First-principles data

According to r2SCAN+rVV10, vanadium (V, which isn't a vacancy) on Sn's site in alpha-SnO [P4/nmm] has a vanadium Bader net charge at a total defect charge of +1 of 1.70 e and a vanadium Bader net charge at a total defect charge of 0 of 1.42 e. At the r2SCAN level, vanadium incorporated on the Ca sublattice in cubic CaF₂ shows a vanadium Bader net charge at a total defect charge of +3 of 2.63 e, a vanadium Bader net charge at a total defect charge of +2 of 2.44 e, a vanadium Bader net charge at a total defect charge of +1 of 2.14 e, a vanadium Bader net charge at a total defect charge of 0 of 1.64 e, a vanadium Bader net charge at a total defect charge of -1 of 0.99 e and a vanadium Bader net charge at a total defect charge of -3 of -0.13 e. According to r2SCAN+rVV10, vanadium incorporated on the Mo sublattice in molybdenite (MoS₂) [P6₃/mmc] has a vanadium Bader net charge at a total defect charge of -1 of 1.45 e.